crystal  space group  system  functional  remark  result
Sb2SeTe2  Pm  -  PET-OMat-S (machine-learned potential)  -  heat of formation -0.18 eV/atom
Pt3PdS4  Fmmm  -  r2SCAN  -  bulk modulus K 135 GPa
CdH2O2  -  F at the O position in a sheet, 1/14 substitution  LDA  doubtful  net spin magnetization integrated over the cell 0.482 μ_B; maximum spin magnetic moment on a single atom 0.011 μ_B
NbCuO3 (100) surface  C2/m  5.1-Å-thick slab  HSE06  -  EA 3.82 eV
W2Ta2Se7Te  Cm  -  LDA  -  heat of formation -0.62 eV/atom
B4P2AsSb  Pmm2  -  PET-OMAD-S (machine-learned potential)  -  cell volume per atom 13.4 Å³/atom
Si3CO8  C2  In at the Si position (site 2 of 2), 1/12 substitution  PBE+D3(BJ)  -  calculated width of the largest electronic gap close to EF 4.588 eV; calculated ε(lowest unoccupied) − ε(highest occupied) 0.019 eV
Sb2TeSe  P3m1  -  PBE+D3(BJ)  -  lattice parameter a 4.188 Å; lattice parameter c 22.69 Å